Formula	Symmetry	System	experiment	Theory	Remark	Electron effective mass m* [m_0]
Zr3Pd4Sb4	I-42m	-	-	HLE16	-	0.44
In₂Al₂STe₃	P3m1	+1% biaxial strain in the (0001) plane	-	HSE06+D3	-	0.21
SiBr₄	C2/c	at 8 GPa	-	EV93	-	1.24
LuNbO₄	I4₁/amd	-	-	r²SCAN	-	1.03
Li₃SbS₃	R3̄	-2% biaxial strain in the (0001) plane	-	PBEsol	-	0.70
Sr₂AuBiO₆	C2/m	-	-	PBEsol+D3(BJ)	-	0.64
SO₂	Aea2	-2% uniaxial strain along [010]	-	HSE06+D3	-	2.73
C₁₈H₄I₄N₄S₄	P1̄	at 6 GPa	-	MS1	doubtful	0.80
KIn₃I₄	Cmmm	-	-	r²SCAN	doubtful	0.31
Ba₃SnO₄	Amm2	-	-	LDA	-	1.13
AlBN₂	R3m	-	-	r²SCAN	-	0.42
KAlSTe	I212121	-	-	r²SCAN	-	0.33
Pb₂Sn₂HgS₅	Cm	+0.5% biaxial strain in the (001) plane	-	PBEsol	-	0.26
Rb₂PdF₃Cl	Amm2	-	-	r²SCAN	doubtful	2.12
SiO₂	P6₃22	-1.6% uniaxial strain along [11-20]	SiO2 (amorphous): electron mass 0.5 m_e (film, tunnelling effective mass, thermally grown thin oxide, Fowler-Nordheim tunnelling)	r²SCAN	-	0.57
AgNCO	Cm	-	-	rVV10	-	1.11
Sr2Ta2O7	Cmc21	-	-	r²SCAN	-	0.74
Ca₄MgTe₅	R3̄m	at 3 GPa	-	r²SCAN	-	0.37
Zn₂SnSiO₆	R3	-	-	PBEsol	-	0.25
Sn₄PtS₁₀	C2/m	-	-	rev-vdW-DF2	-	0.51
AgAlHBr3	P1	-	-	HSE06	-	1.32
C2H6Se2	P212121	-	-	rVV10	doubtful	0.97
BaRa₂Sc₃Si₃H₃	R3	-	-	r²SCAN	-	1.27
C₂H₉N₄O₄P	Cc	at 2 GPa	-	rVV10	doubtful	3.82
Zn₄S₂SeTe	Pm	-1.6% biaxial strain in the (001) plane	-	HSE06	-	0.19
rock-salt NaCl	Fm-3m	+2.25% biaxial strain in the (110) plane, other dimensions held	-	LDA	-	0.38
Pb₂ZnO₂Cl₂	C2/m	on the lattice of Sn2ZnO2Cl2	-	rev-vdW-DF2	-	0.45
Pb4SnSe3Te2	I4mm	-	-	AM05	-	0.33
InGa₃Al₃As₇	R3m	-1.5% biaxial strain in the (0001) plane	-	HSE06	-	0.09
CdClI	C2/m	-	-	vdW-DF2	-	0.28
C₄H₈N₃O₄As	P1	on the lattice of C4H8N3O4P	-	LDA	doubtful	5.41
baddeleyite-type TiO₂	-	-	TiO2 (anatase, I41/amd): electron mass 1 m_e (smallest effective mass, slightly oxygen-deficient)	r²SCAN	-	2.14